First-principles data

## monoclinic Ag$_{2}$BaSe$_{2}$SiTe$_{2}$ in #5
r2SCAN+rVV10 results
stiffness coefficient c$_{44}$: 16.3 GPa
stiffness coefficient c$_{55}$: 17.3 GPa
stiffness coefficient c$_{66}$: 16.6 GPa
stiffness coefficient c$_{15}$: -10.6 GPa
stiffness coefficient c$_{25}$: -7.6 GPa
stiffness coefficient c$_{35}$: -12.9 GPa